DFT (PBEsol) run on W₅Mo₂ intermetallic (Fmmm, orthorhombic), (100) surface, 4.7 Å film finished: DOS within ~0.2 eV of EF = 0.945 states/eV per atom
r2SCAN meta-GGA run on Ni(111) surface (Fm-3m, cubic), 8.0 Å film finished: DOS within ~0.2 eV of EF = 1.186 states/eV per atom, spin polarization around the Fermi energy = -75.59 %, highest spin moment of any atom = 0.805 Bohr magnetons
optB86b-vdW run on Mo₂Fe intermetallic, (001) slab, about 13 Å thick ({110} on the underlying cubic axes), with W for the outermost Mo finished: DOS within ~0.2 eV of EF = 0.902 states/eV per atom, spin polarization around the Fermi energy = 3.36 %, highest spin moment of any atom = 2.071 Bohr magnetons
DFT (PBE) run on lutetium cobalt manganese silicide (LuCoMnSi₂) (I-4m2, tetragonal), (100) surface, 7.7 Å film finished: DOS within ~0.2 eV of EF = 0.885 states/eV per atom, spin polarization around the Fermi energy = -15.31 %, highest spin moment of any atom = 2.953 Bohr magnetons
DFT (PBE) run on barium silicide (BaSi₂) (P6/mmm, hexagonal) finished: DOS within ~0.2 eV of EF = 0.584 states/eV per atom
DFT (PBEsol) run on bcc In(001) surface, 9.5 Å film finished: DOS within ~0.2 eV of EF = 0.453 states/eV per atom
r2SCAN meta-GGA run on PdNiGe2 (Pmn21), (100) surface, 8.8 Å film finished: DOS within ~0.2 eV of EF = 0.469 states/eV per atom
r2SCAN meta-GGA run on copper hafnium phosphide (Cu₂HfP₂) (P-3m1, trigonal), (0001) surface, 12.2 Å film finished: DOS within ~0.2 eV of EF = 0.137 states/eV per atom
DFT (PBE) run on cobalt nickel germanide (CoNiGe₂) (Pmc2₁, orthorhombic), (010) surface, 5.9 Å film finished: DOS within ~0.2 eV of EF = 0.479 states/eV per atom
DFT (PBE) run on TiCoNiAl intermetallic (P4mm, tetragonal), (110) surface, 4.2 Å film finished: DOS within ~0.2 eV of EF = 0.732 states/eV per atom
DFT (PBEsol) run on beta-CoAl(110) surface, 6.0 Å film finished: DOS within ~0.2 eV of EF = 0.890 states/eV per atom
vdW-DF-cx run on tetragonal IrV(110) surface, 11.5 Å film finished: DOS within ~0.2 eV of EF = 1.068 states/eV per atom